Computed values

compound	symmetry	system	functional	volume per atom [Å³/atom]
Fe6GaBi	P-6m2	no spin	DFT-PBEsol	12.0